Relaxed structures from a DFT study of an O vacancy near the interface of orthorhombic HfO2(100) on amorphous SiO2

They can include metastable forms and reference structures, such as a clean host or a free molecule. Learned potentials proposed many of the starting structures, and made any amorphous part.

A periodic cell (Hf50O173Si37, charge +2), relaxed in HSE06:
260
Lattice="11.2608 0 0 0.0512 11.2991 0 0 0 25.829" pbc="T T T"
O 11.153 10.192 0.022
O 2.858 5.973 0.14
O 6.715 1.024 0.173
O 4.936 7.616 0.191
O 9.265 1.853 0.306
O 0.331 6.698 0.31
O 7.237 8.792 0.266
O 2.439 10.873 0.378
O 4.843 4.067 0.501
Hf 2.421 1.782 0.932
Hf 1.079 4.897 0.938
Hf 9.083 4.046 0.952
Hf 3.536 9.235 1.046
Hf 11.255 8.52 1.138
Hf 4.614 5.85 1.239
Hf 6.813 10.624 1.256
Hf 10.433 0.557 1.423
Hf 5.898 2.723 1.393
Hf 8.194 7.302 1.377
O 4.236 1.522 1.809
O 8.765 10.642 1.756
O 10.877 3.623 1.858
O 6.55 6.09 1.884
O 1.847 8.37 1.896
O 0.957 1.021 2.441
O 5.347 10.002 2.428
O 2.039 3.322 2.466
O 7.705 3.251 2.463
O 9.906 7.825 2.518
O 8.868 5.519 2.569
O 4.162 7.819 2.605
O 11.007 10.117 2.64
O 3.298 5.484 2.676
O 6.496 0.955 2.761
O 0.756 6.026 2.939
O 7.49 8.554 2.975
O 3.051 10.607 3.025
O 5.341 3.824 3.136
O 9.787 1.544 3.155
Hf 4.614 0.449 3.592
Hf 0.29 2.763 3.598
Hf 7.045 5.007 3.646
Hf 2.437 7.212 3.569
Hf 9.235 9.572 3.645
Hf 5.631 8.487 3.935
Hf 1.29 10.735 3.917
Hf 7.943 1.742 4.046
Hf 3.457 3.959 4.018
Hf 10.28 6.197 3.98
O 3.482 1.857 4.516
O 10.33 4.137 4.55
O 5.814 6.425 4.473
O 1.291 8.654 4.491
O 8.13 10.995 4.549
O 0.536 1.174 4.986
O 9.557 7.987 5.008
O 5.04 10.259 5.037
O 7.321 3.481 5.127
O 2.767 5.72 5.112
O 8.456 5.729 5.17
O 3.943 7.985 5.22
O 10.714 10.201 5.166
O 1.687 3.441 5.251
O 6.203 1.217 5.361
O 6.926 8.732 5.636
O 0.187 6.418 5.724
O 4.675 4.158 5.767
O 2.396 10.958 5.756
O 9.167 1.942 5.895
Hf 4.588 6.249 6.239
Hf 0.111 8.487 6.224
Hf 2.295 1.696 6.276
Hf 9.108 4.021 6.285
Hf 6.835 10.749 6.257
Hf 10.358 0.426 6.414
Hf 8.118 7.339 6.525
Hf 1.415 5.052 6.626
Hf 3.639 9.568 6.574
Hf 5.864 2.783 6.693
O 6.426 6.117 7.084
O 1.942 8.432 7.112
O 8.658 10.691 7.108
O 4.116 1.67 7.212
O 10.918 3.896 7.236
O 0.598 1.229 7.602
O 9.879 7.888 7.59
O 3.201 5.593 7.695
O 11.024 10.125 7.748
O 5.38 10.161 7.684
O 7.717 3.321 7.833
O 8.779 5.618 7.769
O 4.304 7.907 7.809
O 2.075 3.345 7.933
O 6.455 1.099 8.051
O 7.494 8.455 8.217
O 0.829 6.17 8.333
O 3.024 10.771 8.359
O 5.321 3.875 8.466
Hf 2.543 7.371 8.848
Hf 6.963 5.193 8.873
Hf 9.139 9.677 8.86
Hf 4.676 0.557 8.986
Hf 0.375 2.973 8.981
Hf 10.23 6.345 9.091
Hf 1.167 10.75 9.129
Hf 5.697 8.655 9.222
Hf 3.51 4.023 9.357
O 8.846 0.356 9.541
Hf 7.669 1.97 9.523
O 5.715 6.574 9.649
O 1.26 8.717 9.634
O 10.282 4.298 9.783
O 3.529 1.947 9.982
O 0.519 1.24 10.073
O 9.668 8.078 10.118
O 2.761 5.805 10.254
O 8.411 5.975 10.299
O 10.712 10.256 10.337
O 5.142 10.354 10.373
O 7.199 3.792 10.527
O 3.892 8.144 10.45
O 1.632 3.545 10.587
O 7.395 9.242 10.559
O 6.175 1.367 10.701
O 11.277 6.514 10.982
O 9.105 2.325 11.131
O 4.642 4.309 11.106
O 2.238 10.871 11.087
Hf 4.443 6.41 11.419
Hf 0.136 8.603 11.4
Hf 10.024 0.508 11.504
Hf 2.164 1.567 11.505
Hf 9.025 4.337 11.468
Hf 8.269 7.634 11.616
Hf 1.274 5.301 11.876
Hf 6.618 10.722 11.934
O 6.404 6.655 12.04
Hf 5.88 3.084 12.24
O 1.835 8.203 12.248
Hf 3.288 9.516 12.297
O 8.415 11.248 12.327
O 10.829 4.064 12.481
O 0.314 1.567 12.557
O 9.791 8.266 12.786
O 3.054 5.865 12.852
O 8.769 5.942 12.88
O 10.893 10.385 12.874
O 3.438 1.14 12.961
O 4.563 7.87 13.079
O 7.094 8.804 13.07
O 6.042 1.288 13.225
O 5.017 10.429 13.238
O 1.881 3.394 13.263
O 7.349 4.031 13.272
Si 0.277 2.94 13.388
Si 6.109 7.574 13.398
O 4.518 3.498 13.659
O 0.817 5.943 13.742
Si 4.69 0.623 13.864
Si 10.251 9.353 13.95
Si 7.817 5.398 14.094
O 2.574 9.953 14.097
Si 2.283 6.215 14.321
Si 3.12 3.604 14.426
O 6.648 6.508 14.506
O 0.247 8.742 14.739
O 10.925 2.742 14.808
O 9.088 9.615 15.046
O 2.535 7.553 15.148
Si 1.801 9.001 15.133
O 2.859 4.987 15.202
O 8.645 5.136 15.434
O 4.637 0.763 15.474
O 2.764 2.44 15.488
O 0.304 0.373 15.925
Si 10.947 1.838 16.149
Si 3.981 1.928 16.425
O 9.472 7.435 16.439
O 9.397 1.658 16.542
O 4.932 3.246 16.566
Si 9.12 9.01 16.58
O 1.717 9.598 16.643
Si 9.356 5.856 16.719
O 10.742 5.086 17.029
Si 0.499 10.553 17.111
O 0.493 2.695 17.246
O 7.393 3.144 17.287
O 10.341 9.775 17.326
O 7.689 9.189 17.363
Si 8.604 2.245 17.819
Si 5.948 3.651 17.761
O 3.559 1.477 17.915
Si 11.011 3.865 18.079
O 8.55 5.62 18.072
O 6.016 5.223 18.158
O 0.781 0.061 18.468
O 8.01 1.012 18.651
O 9.653 3.165 18.65
Si 7.005 8.948 18.849
O 5.489 2.8 19.049
Si 7.275 5.86 18.998
O 5.392 9.062 19.137
O 0.673 4.332 19.288
O 7.279 7.43 19.276
Si 4.194 1.894 19.367
O 1.258 6.896 19.652
O 7.718 9.991 19.849
Si 8.386 0.125 19.94
Si 0.294 10.945 19.937
O 0.529 9.367 20.002
O 4.68 0.571 20.121
O 10.007 11.249 20.054
Si 1.15 5.433 20.334
O 3.25 2.679 20.433
O 7.425 5.095 20.405
O 3.039 8.726 20.415
Si 1.505 8.23 20.536
Si 4.646 8.789 20.572
O 2.607 5.118 20.923
O 0.975 0.448 21.112
O 7.944 0.934 21.238
O 5.053 4.378 21.228
O 5.159 7.436 21.309
Si 3.541 3.933 21.445
O 0.152 5.502 21.612
Si 4.672 0.185 21.696
Si 6.562 4.639 21.687
O 5.054 9.918 21.664
O 0.992 7.935 22.053
O 7.204 3.287 22.268
O 3.248 0.422 22.359
Si 7.207 1.691 22.411
Si 1.678 0.646 22.53
O 5.72 1.082 22.537
O 6.485 5.793 22.824
Si 0.414 6.597 22.776
Si 5.442 7.031 22.848
O 3.345 3.69 23.042
O 1.385 2.111 23.154
O 4.07 6.693 23.624
O 1.226 10.857 23.637
O 10.325 6.688 23.653
O 6.15 8.234 23.7
O 8.06 1.402 23.766
O 1.586 6.206 23.808
Si 2.511 2.815 24.114
Si 2.795 6.919 24.617
O 3.322 1.707 24.948
Si 10.136 6.36 25.234
O 2.619 8.436 25.158
Si 5.871 8.655 25.206
Si 1.14 11.033 25.216
Si 7.893 1.876 25.265
O 1.877 3.52 25.496
O 10.632 4.713 25.514
O 5.201 10.067 25.637
O 7.399 3.365 25.665
O 0.589 1.194 25.764
O 8.598 5.812 25.799
O 9.635 7.908 25.821

A periodic cell (Hf50O173Si37, charge +1, net moment 1 μB), relaxed in HSE06:
260
Lattice="11.2608 0 0 0.0512 11.2991 0 0 0 25.829" pbc="T T T"
O 9.638 7.959 -0.001
O 11.159 10.223 0.03
O 6.71 1.073 0.159
O 2.864 6.008 0.159
O 4.937 7.644 0.208
O 9.266 1.901 0.3
O 0.33 6.747 0.319
O 7.236 8.836 0.263
O 2.442 10.911 0.379
O 4.857 4.13 0.459
Hf 2.41 1.827 0.931
Hf 1.081 4.94 0.932
Hf 9.073 4.102 0.95
Hf 3.543 9.281 1.062
Hf 11.251 8.563 1.165
Hf 6.806 10.674 1.248
Hf 4.617 5.881 1.268
Hf 10.426 0.602 1.423
Hf 5.887 2.78 1.372
Hf 8.192 7.361 1.39
O 4.229 1.585 1.791
O 10.865 3.685 1.846
O 8.756 10.694 1.753
O 6.55 6.165 1.886
O 1.849 8.422 1.894
O 0.948 1.078 2.434
O 7.684 3.31 2.44
O 2.021 3.385 2.434
O 5.327 10.05 2.404
O 9.892 7.885 2.536
O 8.855 5.577 2.576
O 4.156 7.873 2.627
O 6.482 1.004 2.739
O 3.257 5.549 2.674
O 10.996 10.174 2.654
O 0.735 6.094 2.943
O 7.482 8.622 2.982
O 3.036 10.667 3.015
O 9.775 1.606 3.127
O 5.315 3.937 3.081
Hf 4.604 0.505 3.591
Hf 0.271 2.828 3.592
Hf 7.034 5.077 3.648
Hf 2.422 7.272 3.587
Hf 9.23 9.635 3.674
Hf 5.631 8.548 3.948
Hf 1.281 10.803 3.933
Hf 7.931 1.8 4.027
Hf 3.433 4.032 4.015
Hf 10.269 6.256 3.997
O 3.478 1.938 4.474
O 10.311 4.202 4.532
O 5.816 6.494 4.486
O 1.269 8.723 4.495
O 8.114 11.054 4.554
O 0.523 1.249 4.977
O 9.538 8.053 5.029
O 5.046 10.311 5.014
O 7.295 3.543 5.087
O 2.744 5.787 5.116
O 1.671 3.513 5.224
O 8.444 5.793 5.199
O 3.935 8.04 5.231
O 10.693 10.286 5.203
O 6.176 1.282 5.324
O 4.665 4.241 5.732
O 0.171 6.486 5.723
O 6.934 8.799 5.668
O 2.421 11.027 5.722
O 9.152 2.015 5.816
Hf 0.091 8.553 6.235
Hf 2.278 1.77 6.26
Hf 9.087 4.069 6.295
Hf 4.56 6.313 6.258
Hf 6.826 10.838 6.271
Hf 10.347 0.546 6.463
Hf 1.374 5.104 6.645
Hf 8.09 7.391 6.563
Hf 3.63 9.624 6.578
Hf 5.846 2.86 6.659
O 6.402 6.205 7.111
O 1.918 8.499 7.119
O 4.101 1.748 7.166
O 10.901 3.95 7.2
O 8.649 10.857 7.179
O 0.69 1.216 7.57
O 9.858 7.938 7.615
O 5.365 10.209 7.629
O 3.156 5.639 7.687
O 7.655 3.39 7.76
O 8.746 5.671 7.812
O 4.263 7.949 7.834
O 11.003 10.173 7.761
O 2.012 3.38 7.916
O 6.462 1.156 7.97
O 0.773 6.236 8.334
O 7.497 8.569 8.298
O 3.025 10.819 8.328
O 5.267 3.935 8.427
Hf 9.193 9.711 8.84
Hf 4.671 0.636 8.912
Hf 6.928 5.217 8.895
Hf 2.501 7.404 8.859
Hf 0.259 2.943 8.96
Hf 1.191 10.787 9.126
Hf 10.175 6.407 9.158
Hf 3.444 4.042 9.338
Hf 5.679 8.686 9.265
Hf 7.779 1.952 9.403
O 1.206 8.745 9.63
O 5.683 6.592 9.674
O 10.274 4.349 9.808
O 8.297 11.28 9.919
O 3.505 1.964 9.968
O 0.587 1.24 10.063
O 2.724 5.827 10.242
O 9.56 8.15 10.2
O 5.138 10.454 10.22
O 10.665 10.346 10.314
O 7.241 3.739 10.434
O 8.383 5.966 10.365
O 3.873 8.184 10.499
O 6.158 1.474 10.618
O 1.594 3.549 10.587
O 6.989 8.959 10.919
O 4.623 4.307 11.05
O 11.259 6.556 10.993
O 9.125 2.235 11.061
O 2.238 10.834 11.081
Hf 4.438 6.404 11.423
Hf 0.115 8.647 11.41
Hf 2.152 1.553 11.489
Hf 9.006 4.29 11.471
Hf 9.935 0.431 11.618
Hf 6.684 10.928 11.665
Hf 1.23 5.281 11.845
Hf 8.203 7.555 11.81
Hf 5.874 3.081 12.141
O 6.357 6.366 12.134
O 1.813 8.22 12.255
Hf 3.327 9.483 12.28
O 10.811 4.001 12.485
O 8.418 11.108 12.545
O 0.273 1.502 12.563
O 3.009 5.812 12.818
O 9.86 8.178 12.85
O 3.45 1.021 12.923
O 10.935 10.307 12.881
O 8.754 5.812 12.951
O 5.153 10.379 13.047
O 6.055 1.284 13.109
O 4.602 7.748 13.128
O 1.883 3.293 13.236
O 7.456 3.816 13.216
Si 0.271 2.881 13.386
Si 6.085 7.239 13.542
O 7.262 8.29 13.493
O 4.515 3.44 13.585
O 0.797 5.866 13.748
Si 4.757 0.53 13.758
Si 10.305 9.279 13.986
Si 7.806 5.17 14.127
O 2.711 9.865 14.139
Si 2.272 6.131 14.305
Si 3.135 3.518 14.378
O 6.473 6.03 14.589
O 10.972 2.68 14.832
O 0.323 8.726 14.781
O 9.178 9.607 15.093
O 2.858 4.892 15.165
O 2.551 7.449 15.161
Si 1.888 8.931 15.151
O 4.727 0.684 15.379
O 2.823 2.346 15.448
O 8.691 5.001 15.454
O 0.364 0.307 15.948
Si 11.003 1.771 16.169
Si 4.066 1.835 16.347
O 9.486 7.365 16.411
O 5.003 3.165 16.502
O 9.453 1.573 16.569
Si 9.184 8.951 16.594
Si 9.386 5.785 16.703
O 1.809 9.536 16.665
O 10.78 5.033 17.037
Si 0.572 10.473 17.121
O 0.532 2.64 17.273
O 7.444 3.091 17.258
O 7.76 9.153 17.39
O 10.428 9.672 17.358
Si 5.992 3.6 17.708
Si 8.636 2.185 17.816
O 3.647 1.396 17.85
Si 11.034 3.815 18.089
O 6.055 5.171 18.112
O 8.591 5.581 18.073
O 0.905 11.293 18.475
O 8 0.977 18.659
O 9.675 3.111 18.654
Si 7.046 8.915 18.857
O 5.522 2.768 19.006
Si 7.297 5.815 18.972
O 5.433 9.054 19.144
Si 4.228 1.859 19.312
O 0.662 4.302 19.317
O 7.28 7.384 19.262
O 1.249 6.878 19.657
Si 8.408 0.094 19.943
O 7.761 9.947 19.873
Si 0.32 10.924 19.935
O 0.525 9.345 20.048
O 10.035 11.254 20.006
O 4.702 0.556 20.11
Si 1.149 5.416 20.343
O 3.269 2.665 20.357
O 7.436 5.066 20.388
O 3.057 8.703 20.374
Si 1.525 8.21 20.538
Si 4.662 8.778 20.566
O 2.619 5.098 20.895
O 0.978 0.443 21.114
O 5.064 4.35 21.19
O 7.981 0.896 21.252
O 5.168 7.432 21.316
Si 3.551 3.903 21.397
O 0.175 5.494 21.639
Si 4.677 0.182 21.687
Si 6.565 4.62 21.667
O 5.036 9.91 21.666
O 1.053 7.915 22.065
O 7.212 3.267 22.244
O 3.254 0.45 22.343
Si 7.227 1.673 22.405
Si 1.682 0.658 22.53
O 5.74 1.062 22.524
O 6.479 5.772 22.807
Si 0.44 6.598 22.797
Si 5.448 7.021 22.856
O 3.351 3.666 22.995
O 1.376 2.125 23.14
O 4.076 6.693 23.632
O 1.238 10.874 23.642
O 10.344 6.736 23.657
O 6.162 8.219 23.712
O 8.073 1.413 23.768
O 1.599 6.205 23.839
Si 2.504 2.837 24.098
Si 2.808 6.943 24.634
O 3.312 1.735 24.939
Si 10.138 6.413 25.241
O 2.637 8.466 25.152
Si 5.869 8.675 25.21
Si 1.143 11.063 25.222
Si 7.897 1.918 25.259
O 1.872 3.562 25.469
O 10.627 4.766 25.505
O 7.405 3.411 25.637
O 5.2 10.095 25.614
O 0.585 1.226 25.752
O 8.596 5.87 25.803

A periodic cell (Hf50O173Si37), relaxed in HSE06:
260
Lattice="11.2608 0 0 0.0512 11.2991 0 0 0 25.829" pbc="T T T"
O 9.645 7.963 0.013
O 11.166 10.214 0.038
O 6.713 1.07 0.154
O 2.875 6.004 0.162
O 4.942 7.635 0.22
O 9.272 1.903 0.298
O 0.342 6.757 0.325
O 7.24 8.838 0.267
O 4.867 4.14 0.434
O 2.446 10.912 0.387
Hf 2.399 1.829 0.946
Hf 9.076 4.108 0.957
Hf 1.09 4.952 0.96
Hf 3.546 9.286 1.087
Hf 11.25 8.565 1.19
Hf 4.62 5.871 1.291
Hf 6.807 10.676 1.261
Hf 10.422 0.602 1.435
Hf 5.88 2.786 1.363
Hf 8.193 7.369 1.405
O 4.221 1.597 1.789
O 8.757 10.7 1.752
O 10.865 3.692 1.85
O 6.554 6.176 1.887
O 1.853 8.42 1.895
O 0.942 1.083 2.446
O 7.672 3.314 2.428
O 2.014 3.384 2.433
O 5.315 10.048 2.403
O 8.854 5.58 2.58
O 4.152 7.869 2.642
O 9.887 7.892 2.554
O 6.464 1.008 2.725
O 3.215 5.555 2.659
O 10.994 10.181 2.668
O 0.721 6.105 2.946
O 5.297 3.982 3.044
O 7.478 8.633 2.984
O 3.021 10.674 3.022
O 9.768 1.613 3.117
Hf 4.593 0.507 3.6
Hf 0.262 2.831 3.608
Hf 2.416 7.284 3.607
Hf 7.036 5.083 3.654
Hf 9.237 9.645 3.703
Hf 7.918 1.799 4.018
Hf 3.423 4.046 4.014
Hf 10.263 6.258 4.02
Hf 5.633 8.549 3.96
Hf 1.264 10.823 3.97
O 3.483 1.956 4.467
O 10.3 4.202 4.529
O 5.81 6.494 4.483
O 1.26 8.741 4.5
O 8.075 11.049 4.528
O 0.515 1.272 5.007
O 9.53 8.059 5.043
O 5.044 10.311 5.015
O 7.278 3.543 5.063
O 2.745 5.796 5.112
O 1.67 3.529 5.212
O 8.441 5.788 5.212
O 3.931 8.045 5.239
O 10.679 10.313 5.232
O 6.156 1.286 5.305
O 4.657 4.246 5.72
O 0.179 6.5 5.72
O 6.922 8.788 5.675
O 2.443 11.04 5.72
O 9.124 2.004 5.776
Hf 0.078 8.579 6.249
Hf 2.282 1.79 6.27
Hf 9.078 4.041 6.311
Hf 4.556 6.318 6.265
Hf 6.82 10.844 6.266
Hf 10.319 0.6 6.564
Hf 8.085 7.39 6.581
Hf 3.631 9.635 6.598
Hf 5.828 2.86 6.653
Hf 1.37 5.109 6.652
O 6.397 6.203 7.11
O 1.916 8.51 7.122
O 8.641 10.793 7.15
O 4.11 1.732 7.174
O 10.911 3.961 7.169
O 0.77 1.167 7.579
O 9.86 7.927 7.622
O 5.382 10.205 7.635
O 7.608 3.408 7.721
O 3.148 5.641 7.683
O 8.741 5.658 7.822
O 4.263 7.946 7.838
O 11.008 10.161 7.779
O 6.496 1.151 7.944
O 1.993 3.369 7.904
O 0.768 6.243 8.334
O 7.502 8.544 8.316
O 5.238 3.938 8.415
O 3.053 10.795 8.351
Hf 9.2 9.719 8.847
Hf 4.717 0.641 8.929
Hf 0.165 2.878 8.92
Hf 6.915 5.199 8.894
Hf 2.499 7.403 8.859
Hf 1.207 10.79 9.129
Hf 10.169 6.402 9.162
Hf 7.903 1.932 9.321
Hf 3.41 4.022 9.333
Hf 5.685 8.676 9.27
O 1.214 8.738 9.639
O 5.679 6.584 9.673
O 10.271 4.338 9.807
O 8.256 11.241 9.923
O 3.516 1.953 9.968
O 0.611 1.227 10.084
O 2.722 5.819 10.238
O 9.563 8.145 10.205
O 5.142 10.439 10.223
O 10.673 10.335 10.324
O 7.271 3.707 10.389
O 8.378 5.959 10.372
O 3.873 8.174 10.508
O 6.163 1.459 10.593
O 1.608 3.534 10.613
O 6.98 8.938 10.936
O 4.637 4.299 11.032
O 11.262 6.545 10.995
O 9.116 2.215 11.098
O 2.251 10.824 11.089
Hf 4.444 6.389 11.417
Hf 0.124 8.637 11.411
Hf 2.16 1.558 11.484
Hf 9.007 4.273 11.466
Hf 9.954 0.425 11.622
Hf 6.707 10.939 11.639
Hf 1.233 5.259 11.832
Hf 8.205 7.546 11.812
Hf 5.889 3.049 12.081
O 6.363 6.35 12.133
O 1.817 8.218 12.27
Hf 3.338 9.479 12.273
O 10.812 3.987 12.49
O 8.441 11.075 12.541
O 0.281 1.489 12.582
O 3.01 5.796 12.806
O 3.462 1.009 12.924
O 9.867 8.168 12.855
O 10.956 10.297 12.889
O 8.76 5.797 12.953
O 5.165 10.366 13.039
O 6.077 1.27 13.096
O 4.606 7.726 13.134
O 1.889 3.28 13.243
O 7.455 3.8 13.191
Si 0.279 2.874 13.39
Si 6.087 7.215 13.543
O 7.273 8.256 13.515
O 4.531 3.415 13.557
Si 4.777 0.518 13.742
O 0.805 5.84 13.751
Si 10.314 9.271 13.983
Si 7.801 5.148 14.111
O 2.725 9.851 14.146
Si 2.282 6.114 14.294
Si 3.159 3.505 14.358
O 6.466 5.997 14.586
O 10.986 2.679 14.844
O 0.324 8.719 14.796
Si 1.896 8.916 15.146
O 9.188 9.604 15.096
O 2.891 4.88 15.151
O 2.549 7.429 15.163
O 4.75 0.677 15.369
O 2.843 2.343 15.444
O 8.683 4.983 15.448
O 0.377 0.301 15.958
Si 11.019 1.766 16.174
Si 4.085 1.825 16.332
O 9.486 7.353 16.41
O 5.024 3.155 16.497
O 9.469 1.565 16.581
Si 9.194 8.941 16.59
Si 9.382 5.771 16.689
O 1.818 9.521 16.666
O 10.776 5.02 17.032
Si 0.583 10.458 17.12
O 0.542 2.634 17.287
O 7.459 3.086 17.268
O 7.771 9.148 17.392
O 10.436 9.659 17.363
Si 6.002 3.593 17.705
O 3.665 1.391 17.842
Si 8.649 2.178 17.823
Si 11.039 3.812 18.091
O 6.059 5.165 18.109
O 8.594 5.572 18.069
O 0.915 11.279 18.478
O 8.008 0.971 18.666
O 9.684 3.104 18.665
Si 7.057 8.909 18.856
O 5.53 2.766 19.006
Si 7.302 5.809 18.966
O 5.444 9.053 19.15
Si 4.234 1.856 19.305
O 0.66 4.313 19.319
O 7.285 7.377 19.26
O 1.264 6.881 19.666
Si 8.416 0.087 19.948
O 7.776 9.936 19.876
Si 0.33 10.921 19.94
O 10.044 11.253 20.011
O 4.703 0.553 20.109
O 0.533 9.344 20.06
O 3.276 2.663 20.352
O 7.438 5.063 20.385
Si 1.155 5.419 20.351
O 3.069 8.707 20.383
Si 1.536 8.212 20.549
Si 4.675 8.78 20.574
O 2.626 5.092 20.896
O 0.983 0.443 21.12
O 5.068 4.342 21.197
O 7.983 0.883 21.258
O 5.181 7.436 21.323
Si 3.554 3.895 21.402
O 0.183 5.501 21.647
Si 4.679 0.187 21.688
Si 6.571 4.617 21.667
O 5.05 9.917 21.669
O 1.063 7.918 22.074
O 7.226 3.265 22.235
O 3.256 0.446 22.343
Si 7.233 1.672 22.409
Si 1.684 0.658 22.54
O 5.74 1.074 22.519
O 6.489 5.771 22.804
Si 0.45 6.602 22.811
Si 5.457 7.02 22.866
O 3.349 3.659 22.997
O 1.375 2.127 23.142
O 4.083 6.686 23.631
O 10.354 6.743 23.667
O 6.165 8.216 23.724
O 1.241 10.875 23.651
O 8.077 1.411 23.768
O 1.614 6.207 23.841
Si 2.5 2.839 24.111
Si 2.822 6.945 24.645
O 3.305 1.733 24.944
O 2.656 8.469 25.152
Si 5.869 8.67 25.226
Si 1.147 11.058 25.235
Si 7.902 1.917 25.263
Si 10.146 6.42 25.256
O 1.869 3.565 25.478
O 10.636 4.776 25.516
O 7.411 3.412 25.627
O 5.199 10.091 25.621
O 0.584 1.222 25.757
O 8.601 5.876 25.808
